DFT results

Crystal  Symmetry  Case  Functional  Remark  Result
ordered Mn3Ge0.5Si0.5  Pm-3  -  GGA-PBEsol  -  density of states within about 0.4 eV of the Fermi level 1.431 states/eV per atom; spin polarisation near the Fermi level 28.52 %; largest spin moment on one atom 0.618 μB
Ca3Ni7Si2  C2/m  -  r²SCAN  -  density of states within about 0.4 eV of the Fermi level 0.531 states/eV per atom
Sc8AgGa2  C2/m  neutral Sc vacancy (13-fold site), 33-atom cell  GGA-PBEsol  doubtful: a label or description may not fit the structure that was computed  density of states within about 0.4 eV of the Fermi level 1.272 states/eV per atom
Y2Au3Ga4Al  C222  -  HSE  -  density of states within about 0.4 eV of the Fermi level 0.305 states/eV per atom
HfTa2NbC4  Pmm2  Zr substitutional on Ta (site 2 of 2), 1 of 8 replaced  TASK  -  density of states within about 0.4 eV of the Fermi level 0.284 states/eV per atom
V2GaB  R3m  -  WC  -  density of states within about 0.4 eV of the Fermi level 0.498 states/eV per atom
Ti5Ga2C3  R-3m  Zn substituting for Ga, 1 in 8  r²SCAN  -  density of states within about 0.4 eV of the Fermi level 0.349 states/eV per atom
A15 trimolybdenum silicide  Pm-3n  -  GGA-PBEsol  -  density of states within about 0.4 eV of the Fermi level 0.486 states/eV per atom
Zr4PtAg  P4/mmm  neutral Ag-on-Zr antisite defect (14-fold site), 24-atom supercell  r²SCAN  -  density of states within about 0.4 eV of the Fermi level 0.719 states/eV per atom
SrMg6In6  C2/m  neutral Mg vacancy defect (site 2 of 2), 26-atom supercell  GGA-PBEsol  -  density of states within about 0.4 eV of the Fermi level 0.430 states/eV per atom
GaBPSb  Cm  -  r2SCAN+SOC  -  density of states within about 0.4 eV of the Fermi level 0.058 states/eV per atom
ZnNbF6  R-3  neutral F self-interstitial, 32-atom supercell  r²SCAN  doubtful: the average over energy may be far from the value at the Fermi level itself, and can even change the other way  density of states within about 0.4 eV of the Fermi level 0.803 states/eV per atom